Relaxed structures from a DFT study of interstitial N in Zn4SeS3 (P-43m)

They can include metastable forms and reference structures, such as a clean host or a free molecule. Learned potentials proposed many of the starting structures, and made any amorphous part.

A periodic cell (NS36Se12Zn48, charge +1, atomic moments summing to 1.4 μB), relaxed in r2SCAN:
97
Lattice="5.4591 10.9182 5.4591 5.4591 5.4591 -10.9182 -5.4591 10.9182 -5.4591" pbc="T T T"
Se 0.008 16.347 -16.325
Zn 1.413 17.763 -14.952
S 0.008 13.634 -13.615
S 2.75 16.378 -13.613
S 2.692 10.97 -13.548
Zn 4.07 12.363 -12.263
Zn 1.404 14.982 -12.295
Zn 4.078 17.776 -12.287
S 2.731 8.183 -10.889
Se -0.008 10.937 -10.862
Se 5.46 10.929 -10.894
S -2.728 13.646 -10.897
S 2.747 13.687 -10.88
Se 0.006 16.379 -10.901
S 2.728 19.105 -10.924
Se 5.467 21.838 -10.901
Zn 4.069 9.519 -9.498
Zn 1.415 12.337 -9.498
Zn 6.866 12.324 -9.504
Zn -1.396 14.99 -9.503
Zn 4.101 15.025 -9.524
Zn 1.414 17.772 -9.51
Zn 4.038 20.42 -9.525
Zn 6.873 23.251 -9.497
Zn 6.835 17.756 -9.249
S 5.454 8.166 -8.184
S 2.721 10.907 -8.184
S -0.01 13.65 -8.181
S 5.458 13.653 -8.191
S 2.74 16.379 -8.183
S 0.003 19.106 -8.198
S 2.739 21.839 -8.187
S 8.221 16.326 -8.107
S 5.411 19.149 -8.111
Zn 4.059 6.823 -6.859
Zn 1.387 9.501 -6.867
Zn 6.851 9.503 -6.88
Zn -1.409 12.309 -6.869
Zn 4.064 12.304 -6.882
Zn 1.391 14.981 -6.875
Zn 1.4 20.44 -6.874
Zn 6.841 14.937 -6.828
Zn 9.531 17.75 -6.785
Zn 4.026 17.771 -6.827
Zn 6.838 20.449 -6.782
Zn 4.064 23.228 -6.831
S 2.686 8.127 -5.479
Se -0.019 10.899 -5.475
Se 5.458 10.901 -5.476
S -2.745 13.625 -5.464
S 2.737 13.65 -5.485
S 8.222 13.642 -5.469
Se -0.017 16.385 -5.483
Se 5.478 16.396 -5.469
S 2.73 19.145 -5.465
S -2.732 8.186 -5.447
Zn 1.342 6.826 -4.057
Zn 4.062 9.43 -4.136
Zn 1.407 12.305 -4.128
Zn 6.913 12.283 -4.124
Zn -1.452 14.993 -4.118
Zn 4.066 14.983 -4.12
Zn 1.367 17.835 -4.129
Zn -1.406 9.521 -4.045
Zn 9.515 14.953 -4.018
Zn 6.865 17.769 -4.033
Zn 4.065 20.432 -4.02
S 2.722 10.853 -2.824
S -0.052 13.623 -2.818
S 5.521 13.66 -2.818
S 2.737 16.438 -2.823
S 2.707 5.46 -2.732
S -0.002 8.202 -2.709
S 8.169 16.349 -2.706
S -2.728 16.374 -2.731
S -0.006 19.115 -2.74
S 5.443 19.075 -2.707
S 2.713 21.818 -2.712
S 0.04 2.687 -2.646
Zn 4.327 12.051 -1.722
Zn 1.136 15.232 -1.725
Zn 1.411 4.079 -1.361
Zn 4.043 6.863 -1.428
Zn 1.407 9.529 -1.385
Zn 6.847 14.967 -1.354
Zn -1.399 17.778 -1.42
Zn 4.042 17.757 -1.369
Zn 1.382 20.424 -1.382
S 2.756 13.668 -0.687
S 2.727 8.187 -0.005
Se 5.463 10.921 0.022
Se 0.098 11.002 0.042
Se 5.364 16.289 0.049
N 2.722 13.647 0.878
Zn 4.033 9.506 1.394
Zn 6.88 12.324 1.421
Zn 4.074 15.002 1.679

A periodic cell (NS36Se12Zn48, atomic moments summing to 0.7 μB), relaxed in r2SCAN:
97
Lattice="5.4591 10.9182 5.4591 5.4591 5.4591 -10.9182 -5.4591 10.9182 -5.4591" pbc="T T T"
S 2.435 15.666 -13.939
Zn 4.004 17.93 -12.369
Zn 4.065 12.273 -12.309
Zn 1.298 14.704 -12.156
Se 5.468 10.896 -10.906
Se 0.041 16.364 -10.945
S 2.701 19.172 -10.881
S 2.756 13.543 -10.828
Zn 3.999 9.551 -9.528
Zn 1.371 12.257 -9.46
Zn -1.368 14.958 -9.541
Zn 4.068 14.991 -9.521
Zn 1.412 17.78 -9.516
Zn 4.056 20.458 -9.496
S -0.015 13.623 -8.174
S 5.474 13.665 -8.193
S 2.723 16.372 -8.191
S 5.449 19.097 -8.2
S 2.688 21.82 -8.185
S 5.389 24.458 -8.189
S 5.38 8.294 -8.148
S 2.705 10.902 -8.138
Zn 4.064 6.838 -6.887
Zn -1.435 12.295 -6.856
Zn 4.052 12.34 -6.877
Zn 1.382 14.977 -6.865
Zn 6.87 14.998 -6.852
Zn 4.047 17.772 -6.866
Zn 1.37 20.417 -6.861
Zn 6.846 20.417 -6.87
Zn 1.377 9.498 -6.828
Zn 6.834 9.574 -6.828
Zn 3.997 23.179 -6.838
S 2.743 8.165 -5.471
S 2.708 13.641 -5.474
S 8.209 13.677 -5.453
S -2.692 13.755 -5.541
Se 0.018 16.428 -5.479
Se 5.454 16.384 -5.459
S 2.723 19.107 -5.467
S 8.182 19.104 -5.468
Se 5.449 21.813 -5.456
Se -0.033 10.904 -5.422
Se -5.388 11.014 -5.393
Se 5.436 10.966 -5.442
Zn -1.244 9.242 -4.165
Zn 1.456 6.794 -4.091
Zn 4.052 9.518 -4.075
Zn 6.872 12.341 -4.062
Zn -1.371 15.033 -4.084
Zn 4.056 14.957 -4.088
Zn 9.579 15.003 -4.068
Zn 6.873 17.769 -4.06
Zn 4.047 20.419 -4.061
Zn 1.395 12.316 -4.047
Zn -4.038 12.631 -4.04
Zn 1.397 17.805 -4.045
S 2.778 5.443 -2.755
N -2.758 11.819 -2.758
S 0.034 13.711 -2.757
S 2.729 16.36 -2.774
S 0.084 8.081 -2.708
S 5.44 8.182 -2.746
S 2.723 10.91 -2.732
S 5.451 13.645 -2.736
S -2.722 16.387 -2.721
S 8.195 16.36 -2.738
S 0.004 19.137 -2.708
S 5.468 19.097 -2.739
S 2.716 21.815 -2.727
Zn 1.386 4.095 -1.462
Zn 4.078 17.717 -1.467
Zn 4.037 6.878 -1.406
Zn 1.389 9.525 -1.397
Zn 4.052 12.311 -1.411
Zn 1.42 14.996 -1.405
Zn 6.856 14.961 -1.414
Zn -1.398 17.797 -1.397
Zn 1.395 20.458 -1.339
Se -0.087 10.944 -0.088
S 2.729 18.992 -0.071
S 2.722 8.207 0.013
Se 5.459 10.925 -0.002
S 2.719 13.638 -0.011
S 8.18 13.642 0.008
Se -0.017 16.362 -0.016
Se 5.459 16.353 -0.012
Zn 1.406 6.857 1.405
Zn 4.063 9.538 1.411
Zn 1.358 12.297 1.357
Zn 6.859 12.313 1.413
Zn 4.05 14.958 1.389
Zn 1.389 17.728 1.391
S 2.718 10.937 2.72
S 5.449 13.644 2.724
S 2.73 16.357 2.731
Zn 4.08 12.301 4.081

A periodic cell (NS36Se12Zn48, charge -2, atomic moments summing to 0.8 μB), relaxed in r2SCAN:
97
Lattice="5.4591 10.9182 5.4591 5.4591 5.4591 -10.9182 -5.4591 10.9182 -5.4591" pbc="T T T"
Zn 1.673 20.299 -12.45
Zn 3.786 17.912 -12.447
Zn 1.393 14.864 -12.304
Zn 4.08 23.348 -12.288
Se 5.366 16.451 -10.994
Se 0.02 10.902 -10.915
S 2.761 13.601 -10.895
Se 0.04 16.355 -10.913
Se 5.424 21.82 -10.918
S 2.716 19.093 -10.608
Zn 4.078 9.494 -9.524
Zn 1.447 12.29 -9.509
Zn 6.82 12.42 -9.537
Zn -1.37 14.976 -9.525
Zn 4.054 15.03 -9.544
Zn 6.827 17.731 -9.546
Zn 1.367 17.74 -9.39
Zn 4.082 20.436 -9.404
S 2.733 5.441 -8.161
S 0.023 8.179 -8.194
S 5.362 8.167 -8.183
S 2.753 10.9 -8.185
S 8.183 11.225 -8.182
S 0.052 13.636 -8.231
S 5.412 13.695 -8.189
S 8.183 16.367 -8.18
S 5.422 24.509 -8.186
S 2.708 16.32 -8.118
S 5.507 19.082 -8.137
S 2.708 21.848 -8.135
Zn -1.37 12.274 -6.984
Zn 6.851 14.96 -6.852
Zn 4.06 17.743 -6.86
Zn 1.377 20.409 -6.853
Zn 4.073 6.844 -6.838
Zn 1.42 9.519 -6.848
Zn 4.12 12.269 -6.846
Zn 1.355 14.951 -6.784
Zn 6.9 20.421 -6.842
Zn 4.037 23.223 -6.829
S -2.712 13.625 -5.763
S 2.746 8.193 -5.452
Se 5.563 10.838 -5.53
Se -0.021 10.889 -5.479
S 2.751 13.597 -5.474
S 2.712 19.064 -5.469
S 8.208 19.08 -5.461
S 2.721 2.728 -5.438
Se -5.352 10.982 -5.378
S 8.192 13.701 -5.399
Se -0.102 16.285 -5.375
Se 5.464 16.368 -5.435
Zn 1.434 6.855 -4.079
Zn -1.378 9.391 -4.095
Zn 4.123 9.53 -4.083
Zn 1.404 12.285 -4.076
Zn 6.851 12.279 -4.086
Zn 4.037 14.95 -4.072
Zn 9.576 15.026 -4.054
Zn 1.34 17.73 -4.076
Zn 4.074 20.383 -4.098
Zn 6.888 17.763 -4.047
Zn -3.77 12.455 -3.926
Zn -1.668 14.844 -3.923
S 2.744 5.464 -2.768
S 2.747 10.895 -2.758
S 2.741 21.78 -2.797
S -2.719 5.458 -2.728
S 0.047 8.141 -2.734
S 5.398 8.163 -2.665
S -2.718 10.617 -2.74
S 0.112 13.624 -2.748
S 5.449 13.625 -2.742
N -2.721 13.654 -2.726
S 2.726 16.366 -2.748
S 0.039 19.155 -2.732
Zn 1.378 4.048 -1.504
Zn -1.363 6.843 -1.39
Zn 1.353 9.577 -1.409
Zn 4.029 12.31 -1.416
Zn 1.382 14.966 -1.414
Zn 6.846 14.951 -1.412
Zn 4.071 17.748 -1.441
Zn 1.408 20.476 -1.376
Zn 4.032 6.809 -1.336
S 2.724 19.04 -0.051
Se 0.035 5.438 -0.004
S 2.698 8.241 -0.039
Se 5.438 10.914 -0.009
S 2.716 13.638 -0.001
Se 5.461 16.366 -0.007
Zn 4.038 9.505 1.397
Zn 6.848 12.295 1.4
Zn 4.036 14.964 1.382
Zn 1.385 17.745 1.385
S 5.41 13.62 2.691
Zn 4.106 12.257 4.1

A periodic cell (NS18Se6Zn24, atomic moments summing to 0.7 μB), relaxed in r2SCAN with forces of up to 0.12 eV/Å left:
49
Lattice="-5.4591 -5.4591 5.4591 -5.4591 5.4591 5.4591 -5.4591 0 -10.9182" pbc="T T T"
Zn -6.755 1.319 -6.956
S -8.087 -2.58 -5.588
S -8.13 2.617 -5.6
Se -10.857 0.028 -5.437
Se -5.436 0.023 -5.392
Zn -9.527 -3.822 -4.326
Zn -12.257 -1.38 -4.051
Zn -12.183 4.074 -4.069
Zn -6.812 -1.4 -4.009
Zn -9.448 1.437 -4.045
S -10.82 -2.725 -2.754
S -13.554 0.043 -2.72
S -8.142 0.019 -2.712
S -2.755 -0.013 -2.703
S -10.747 2.825 -2.688
S -5.499 2.769 -2.651
S -5.548 -2.799 -2.622
Zn -14.897 -1.377 -1.422
Zn -9.457 -1.375 -1.392
Zn -4.074 -1.442 -1.371
Zn -12.201 1.477 -1.44
Zn -6.863 1.388 -1.322
Zn -6.965 -4.054 -1.132
Zn -9.35 4.048 -1.117
Se -10.864 0.017 -0.023
Se -5.427 -0.004 0.032
S -8.23 -2.625 0.156
S -8.149 2.611 0.196
Zn -12.186 -1.599 1.182
Zn -4.023 1.435 1.381
Zn -9.545 -4.02 1.491
Zn -6.84 -1.325 1.481
Zn -9.569 1.344 1.544
Zn -6.826 4.046 1.477
S -13.74 -0.082 2.04
S -2.662 0.013 2.634
S -5.432 -2.688 2.749
S -8.179 0.011 2.838
S -5.4 2.726 2.767
N -13.59 -0.016 3.668
Zn -6.875 -4.038 4.022
Zn -4.019 -1.297 3.993
Zn -9.528 -1.365 4.137
Zn -6.818 1.422 4.105
S -8.146 -2.701 5.47
S -8.127 2.755 5.492
Se -10.877 0.015 5.584
Zn -9.454 1.447 6.907
Se -10.894 0.036 10.823

A periodic cell (NS18Se6Zn24, atomic moments summing to 0.7 μB), relaxed in r2SCAN:
49
Lattice="-5.4591 -5.4591 5.4591 -5.4591 5.4591 5.4591 -5.4591 0 -10.9182" pbc="T T T"
Se -5.516 0.037 -10.854
Zn -6.898 -1.41 -9.468
S -8.19 -0.082 -8.048
Zn -9.585 -1.449 -6.764
Zn -6.853 1.356 -6.784
Zn -9.581 4.067 -6.789
S -8.232 2.7 -5.452
S -8.194 -2.716 -5.377
Se -5.445 -0.048 -5.422
Se -10.986 -0.09 -5.318
Zn -9.522 -4.045 -4.005
Zn -6.845 -1.411 -3.999
Zn -9.539 1.353 -4.032
Zn -12.336 -1.434 -3.698
S -2.73 -0.111 -2.831
S -5.512 2.693 -2.835
S -8.167 -0.011 -2.691
S -10.923 2.721 -2.711
S -10.839 -2.773 -2.558
S -13.686 0.06 -2.578
Zn -4.037 -1.419 -1.383
Zn -6.814 1.378 -1.396
Zn -9.517 4.048 -1.404
Zn -9.447 -1.392 -1.313
Zn -12.315 1.456 -1.326
S -8.108 -2.734 0.04
Se -10.912 0.005 0.013
Se -5.323 0.091 0.017
S -8.17 2.699 -0.044
Zn -9.486 -4.075 1.374
Zn -12.365 -1.4 1.352
Zn -6.756 -1.349 1.37
Zn -9.522 1.447 1.369
Zn -6.817 3.945 1.368
Zn -3.97 1.414 1.588
S -8.157 0.061 2.625
S -5.384 -2.757 2.655
S -13.639 -0.017 2.744
S -10.904 2.711 2.767
S -5.488 2.692 2.819
Zn -6.761 -4.241 3.827
Zn -9.642 -1.311 3.79
Zn -6.855 1.314 4.123
Zn -12.293 1.358 4.089
S -7.881 -2.456 4.786
Se -10.868 -0.08 5.452
S -8.161 2.707 5.472
N -8.142 -2.725 6.398
Zn -9.456 1.351 6.831

A periodic cell (NS18Se6Zn24, charge +2, net moment 1 μB), relaxed in HSE06 with forces of up to 0.20 eV/Å left:
49
Lattice="-5.4591 -5.4591 5.4591 -5.4591 5.4591 5.4591 -5.4591 0 -10.9182" pbc="T T T"
Zn -6.918 1.176 -6.851
Zn -9.521 -1.503 -6.811
Se -5.388 -0.051 -5.496
S -8.167 2.664 -5.539
S -8.191 -2.795 -5.387
Se -10.906 -0.091 -5.369
Zn -9.434 -4.286 -4.072
Zn -6.781 -1.452 -4.086
Zn -9.495 1.422 -4.048
S -8.035 0.065 -2.794
N -10.905 -3.317 -2.737
S -10.906 -1.818 -2.738
S -2.722 -0.048 -2.734
S -10.909 2.708 -2.736
Zn -4.035 -1.456 -1.414
Zn -12.314 1.424 -1.414
Zn -6.733 1.445 -1.392
Zn -9.467 3.984 -1.405
Zn -8.924 -1.037 -1.041
Se -10.909 -0.088 -0.087
S -8.08 -2.814 0.025
Se -5.448 -0.07 -0.019
S -8.154 2.667 -0.008
Zn -12.297 -1.505 1.346
Zn -9.486 -4.114 1.397
Zn -6.805 -1.424 1.447
Zn -4.116 1.325 1.428
Zn -9.48 1.363 1.39
Zn -6.859 4.001 1.416
S -10.87 -2.751 2.667
S -13.565 -0.109 2.729
S -2.788 -0.104 2.728
S -8.179 -0.041 2.726
S -10.882 2.667 2.698
S -5.489 -2.753 2.789
S -5.471 2.661 2.761
Zn -9.551 -1.423 4.006
Zn -12.241 1.327 4.026
Zn -6.873 -4.116 4.056
Zn -6.878 1.359 4.064
Zn -4.114 4.011 4.078
S -8.277 -2.815 5.428
Se -10.911 -0.073 5.471
S -8.2 2.66 5.464
Se -5.506 5.409 5.489
Zn -7.439 -1.039 6.499
Zn -9.628 1.442 6.844
Zn -6.892 3.988 6.858
S -8.318 0.073 8.246

A periodic cell (NS18Se6Zn24, charge +1, net moment 2 μB), relaxed in HSE06 with forces of up to 0.17 eV/Å left:
49
Lattice="-5.4591 -5.4591 5.4591 -5.4591 5.4591 5.4591 -5.4591 0 -10.9182" pbc="T T T"
Se -5.494 0.046 -10.813
Zn -6.896 -1.398 -9.447
S -8.19 -0.046 -8.047
Zn -6.862 1.388 -6.752
Zn -9.569 4.08 -6.751
Zn -9.547 -1.426 -6.739
S -8.189 -2.707 -5.368
Se -5.444 -0.009 -5.404
S -8.256 2.705 -5.42
Zn -9.511 -4.012 -3.98
Zn -6.854 -1.377 -3.987
Zn -9.579 1.364 -4.018
Zn -12.3 -1.362 -3.728
S -2.725 -0.042 -2.789
S -5.516 2.728 -2.808
S -5.446 -2.706 -2.673
S -8.194 0.016 -2.687
S -10.939 2.736 -2.698
S -10.882 -2.746 -2.577
S -13.71 0.056 -2.596
Zn -6.86 -4.037 -1.369
Zn -4.048 -1.367 -1.365
Zn -6.85 1.414 -1.388
Zn -9.539 4.083 -1.4
Zn -9.493 -1.353 -1.317
Zn -12.325 1.458 -1.323
S -8.141 -2.688 0.037
Se -10.94 0.028 0.043
Se -5.356 0.126 0.037
S -8.197 2.74 -0.037
Zn -9.492 -4.031 1.374
Zn -12.403 -1.378 1.37
Zn -6.792 -1.328 1.359
Zn -9.54 1.482 1.379
Zn -6.863 3.991 1.364
Zn -4.088 1.384 1.698
S -5.396 -2.685 2.683
S -8.156 0.081 2.663
S -13.649 0.02 2.766
S -5.524 2.766 2.839
Zn -9.79 -1.109 3.729
Zn -6.58 -4.308 3.772
Zn -6.888 1.388 4.142
S -8.175 -2.69 4.807
Se -10.907 0.009 5.496
S -8.182 2.768 5.484
Se -5.566 -0.08 5.553
N -8.194 -2.717 6.363
Zn -9.453 1.415 6.851

A periodic cell (NS18Se6Zn24, net moment 1 μB), relaxed in HSE06 with forces of up to 0.12 eV/Å left:
49
Lattice="-5.4591 -5.4591 5.4591 -5.4591 5.4591 5.4591 -5.4591 0 -10.9182" pbc="T T T"
Zn -6.811 1.388 -6.947
S -8.138 -2.57 -5.554
Se -5.362 0.047 -5.522
S -8.17 2.656 -5.541
Se -10.809 -5.336 -5.38
Zn -9.474 -3.702 -4.053
Zn -6.79 -1.312 -4.102
Zn -9.501 1.385 -4.086
Zn -12.23 4.096 -4.085
N -8.201 -4.54 -2.779
S -10.977 -2.569 -2.718
S -5.395 -2.611 -2.739
S -8.163 0.013 -2.74
S -2.642 0.03 -2.721
S -10.956 2.641 -2.744
S -5.352 2.643 -2.711
Zn -6.902 -3.869 -1.474
Zn -14.972 -1.348 -1.354
Zn -9.534 -1.307 -1.37
Zn -3.988 -1.334 -1.39
Zn -12.396 1.385 -1.414
Zn -6.827 1.387 -1.397
Zn -9.591 3.8 -1.245
S -8.179 -2.613 0.023
Se -5.417 0.032 0.013
Se -10.962 0.056 0.047
S -8.123 2.654 0.087
Zn -12.133 -1.65 1.286
Zn -9.396 -4.066 1.379
Zn -6.837 -1.336 1.423
Zn -4.027 1.462 1.389
Zn -6.8 4.099 1.39
Zn -9.526 1.403 1.472
S -13.935 -0.684 2.413
S -5.447 -2.698 2.707
S -2.686 0.028 2.656
S -5.422 2.774 2.734
S -8.178 0.027 2.76
Zn -4.052 -1.32 3.972
Zn -6.841 1.457 4.044
Zn -6.786 -4.034 4.091
Zn -9.516 -1.367 4.063
Se -10.997 0.075 5.341
S -8.171 -2.69 5.435
Se -5.455 0.029 5.42
S -8.15 2.766 5.458
Zn -6.905 -1.31 6.826
Zn -9.562 1.438 6.784
S -8.257 0.039 8.153

A periodic cell (NS18Se6Zn24, charge -1), relaxed in HSE06:
49
Lattice="-5.4591 -5.4591 5.4591 -5.4591 5.4591 5.4591 -5.4591 0 -10.9182" pbc="T T T"
Zn -6.786 1.379 -6.959
S -8.151 -2.556 -5.571
S -8.168 2.613 -5.566
Se -5.354 0.034 -5.528
Se -10.787 -5.338 -5.362
Zn -6.786 -1.326 -4.111
Zn -9.506 1.387 -4.086
Zn -12.203 4.076 -4.079
Zn -9.417 -3.717 -3.987
N -8.182 -4.495 -2.774
S -10.998 -2.55 -2.731
S -5.372 -2.58 -2.729
S -8.166 0.009 -2.743
S -2.614 0.037 -2.727
S -10.982 2.6 -2.738
S -5.345 2.619 -2.729
Zn -6.938 -3.869 -1.515
Zn -9.544 -1.321 -1.362
Zn -3.975 -1.314 -1.4
Zn -12.415 1.371 -1.39
Zn -6.832 1.393 -1.402
Zn -14.97 -1.372 -1.334
Zn -9.555 3.831 -1.313
S -8.171 -2.591 0.046
Se -5.41 0.037 0.02
Se -10.974 0.038 0.061
S -8.141 2.633 0.088
Zn -12.202 -1.631 1.328
Zn -9.387 -4.072 1.357
Zn -6.847 -1.321 1.435
Zn -4.02 1.469 1.384
Zn -6.812 4.083 1.363
Zn -9.555 1.405 1.475
S -13.864 -0.671 2.48
S -2.677 0.027 2.631
S -5.444 -2.687 2.709
S -5.428 2.773 2.728
S -8.191 0.031 2.773
Zn -4.038 -1.305 3.962
Zn -6.852 1.463 4.044
Zn -6.761 -4.04 4.104
Zn -9.544 -1.381 4.051
Se -11.005 0.078 5.335
S -8.169 -2.683 5.426
Se -5.467 0.028 5.408
S -8.154 2.777 5.459
Zn -6.919 -1.297 6.832
Zn -9.576 1.435 6.775
S -8.288 0.035 8.158

A periodic cell (NS18Se6Zn24, charge -2, net moment 1 μB), relaxed in HSE06:
49
Lattice="-5.4591 -5.4591 5.4591 -5.4591 5.4591 5.4591 -5.4591 0 -10.9182" pbc="T T T"
Zn -6.794 1.324 -6.883
S -8.122 -2.796 -5.782
S -8.145 2.72 -5.583
Se -10.848 -0.034 -5.503
Se -5.517 -0.114 -5.399
Zn -9.484 1.489 -4.142
Zn -12.248 4.101 -4.111
Zn -9.188 -3.956 -3.954
Zn -7.089 -1.553 -3.958
Zn -4.085 1.272 -3.989
S -10.976 -2.783 -2.782
N -8.156 -2.725 -2.759
S -8.16 0.276 -2.76
S -10.918 2.714 -2.801
S -2.683 -0.061 -2.661
Zn -7.128 -3.959 -1.563
Zn -9.225 -1.555 -1.559
Zn -12.234 1.273 -1.528
Zn -4.041 -1.463 -1.388
Zn -6.836 1.488 -1.376
Zn -9.555 3.97 -1.364
Se -10.804 -0.115 -0.123
Se -5.472 -0.031 -0.011
Se -16.243 0.054 0.037
S -8.174 2.715 0.066
S -8.194 -2.802 0.265
Zn -12.222 -1.491 1.308
Zn -4.053 1.399 1.344
Zn -9.527 1.319 1.366
Zn -6.825 4.09 1.379
Zn -6.853 -1.423 1.462
S -2.711 0.008 2.646
S -5.432 -2.773 2.701
S -10.857 -2.749 2.745
S -13.62 -0.328 2.699
S -10.8 2.673 2.725
S -5.433 2.729 2.7
S -8.15 0.011 2.76
Zn -4.011 -1.424 3.941
Zn -6.789 -4.102 4.078
Zn -9.534 -1.355 4.057
Zn -6.807 1.4 4.063
S -8.188 -2.744 5.389
Se -10.993 0.059 5.371
S -8.134 2.715 5.471
Zn -6.821 -1.465 6.791
Zn -9.53 1.358 6.79
S -8.178 -0.064 8.066
Zn -9.499 -1.371 9.481

A periodic cell (NS18Se6Zn24, charge -3), relaxed in HSE06:
49
Lattice="-5.4591 -5.4591 5.4591 -5.4591 5.4591 5.4591 -5.4591 0 -10.9182" pbc="T T T"
Zn -6.886 1.29 -6.837
S -8.129 -2.803 -5.786
S -8.201 2.723 -5.552
Se -10.869 -0.055 -5.471
Se -10.792 -5.376 -5.387
Se -5.537 -0.134 -5.376
Zn -9.505 1.482 -4.102
Zn -12.233 4.116 -4.067
Zn -4.073 1.27 -4.013
Zn -9.244 -3.859 -3.86
Zn -7.025 -1.637 -3.875
S -11.193 -2.803 -2.766
N -8.152 -2.721 -2.768
S -8.162 0.285 -2.757
S -10.925 2.717 -2.764
S -2.635 -0.032 -2.672
Zn -7.065 -3.857 -1.667
Zn -9.281 -1.641 -1.656
Zn -12.246 1.268 -1.503
Zn -3.933 -1.457 -1.384
Zn -6.818 1.482 -1.414
Zn -9.535 3.987 -1.353
Se -10.786 -0.134 -0.14
Se -5.452 -0.052 -0.042
S -8.121 2.718 0.039
S -8.192 -2.809 0.257
Zn -12.243 -1.47 1.3
Zn -9.438 1.284 1.324
Zn -4.072 1.394 1.334
Zn -6.845 -1.449 1.429
Zn -6.803 4.11 1.355
S -2.766 -0.013 2.649
S -5.433 -2.77 2.698
S -10.852 -2.742 2.711
S -13.622 -0.328 2.702
S -10.576 2.658 2.716
S -5.434 2.739 2.702
S -8.096 -0.016 2.756
Zn -4.024 -1.446 3.968
Zn -9.547 -1.342 4.019
Zn -6.777 -4.083 4.088
Zn -6.791 1.391 4.074
Se -10.987 0.087 5.335
S -8.234 -2.746 5.357
S -8.086 2.713 5.508
Zn -6.922 -1.462 6.793
Zn -9.54 1.373 6.779
S -8.225 -0.039 8.078
Zn -9.522 -1.351 9.509

A periodic cell (NS18Se6Zn24, charge +3), relaxed in DD-RSH-CAM with forces of up to 0.13 eV/Å left:
49
Lattice="-5.4591 -5.4591 5.4591 -5.4591 5.4591 5.4591 -5.4591 0 -10.9182" pbc="T T T"
Zn -9.445 -1.47 -6.848
Zn -6.951 1.233 -6.788
Se -5.419 -0.033 -5.494
S -8.195 2.693 -5.508
S -8.156 -2.776 -5.418
Se -10.898 -0.133 -5.365
Se -10.928 5.428 -5.43
Zn -9.414 -4.217 -4.119
Zn -6.769 -1.466 -4.068
Zn -9.517 1.46 -4.06
Zn -4.05 1.296 -4.015
N -10.877 -2.794 -2.794
S -10.895 -1.354 -2.797
S -8.232 -0.101 -2.774
S -5.527 2.635 -2.822
S -13.58 -0.092 -2.692
S -2.719 -0.109 -2.734
S -10.908 2.716 -2.732
Zn -4.029 -1.485 -1.389
Zn -12.278 1.442 -1.391
Zn -6.824 1.38 -1.396
Zn -9.482 4.002 -1.391
Zn -8.829 -1.056 -0.78
Se -10.914 -0.11 -0.055
Se -5.505 -0.116 -0.033
S -8.186 2.646 -0.013
S -8.028 -2.904 0.139
Zn -12.364 -1.457 1.388
Zn -4.147 1.303 1.383
Zn -9.48 1.361 1.426
Zn -6.861 3.968 1.395
Zn -6.738 -1.496 1.522
S -8.178 -0.097 2.734
S -2.743 -0.036 2.697
S -5.465 2.639 2.747
S -10.883 2.654 2.724
S -5.38 -2.818 2.82
S -13.614 -0.038 2.764
Zn -9.63 -1.501 3.927
Zn -6.846 -4.17 4.013
Zn -6.891 1.365 4.034
Zn -12.211 1.309 4.07
Zn -4.122 3.999 4.062
S -8.334 -2.911 5.311
Se -10.856 -0.118 5.488
S -8.167 2.643 5.483
Zn -7.585 -1.037 6.215
Zn -6.867 4.009 6.849
Zn -9.543 1.382 6.857

A periodic cell (NS18Se6Zn24, charge +2, net moment 1 μB), relaxed in DD-RSH-CAM with forces of up to 0.18 eV/Å left:
49
Lattice="-5.4591 -5.4591 5.4591 -5.4591 5.4591 5.4591 -5.4591 0 -10.9182" pbc="T T T"
Zn -6.911 1.194 -6.859
Zn -9.52 -1.499 -6.804
Se -5.384 -0.044 -5.507
S -8.171 2.669 -5.549
S -8.189 -2.79 -5.38
Se -10.907 -0.107 -5.341
Zn -9.439 -4.268 -4.064
Zn -6.769 -1.445 -4.09
Zn -9.493 1.43 -4.052
S -8.023 0.075 -2.806
N -10.905 -3.271 -2.737
S -10.907 -1.784 -2.738
S -2.722 -0.055 -2.735
S -10.909 2.71 -2.737
Zn -4.032 -1.467 -1.417
Zn -12.315 1.43 -1.409
Zn -6.724 1.451 -1.398
Zn -9.462 3.982 -1.407
Zn -8.897 -1.036 -1.051
Se -10.908 -0.107 -0.112
S -8.075 -2.824 0.02
Se -5.455 -0.078 -0.027
Se -0.05 -0.042 0.041
S -8.155 2.657 -0.008
Zn -12.299 -1.502 1.34
Zn -9.484 -4.118 1.394
Zn -6.808 -1.432 1.448
Zn -9.489 1.347 1.381
Zn -4.123 1.313 1.428
Zn -6.861 3.99 1.419
S -10.865 -2.747 2.657
S -13.565 -0.108 2.726
S -2.789 -0.103 2.733
S -8.18 -0.046 2.725
S -10.879 2.659 2.693
S -5.492 -2.751 2.799
S -5.473 2.652 2.767
Zn -9.548 -1.431 4.007
Zn -12.234 1.317 4.025
Zn -6.876 -4.122 4.059
Zn -6.87 1.343 4.073
Zn -4.126 4.019 4.081
S -8.283 -2.826 5.433
Se -10.908 -0.081 5.477
S -8.198 2.651 5.466
Zn -7.466 -1.037 6.507
Zn -9.637 1.447 6.849
Zn -6.896 3.988 6.86
S -8.329 0.084 8.259
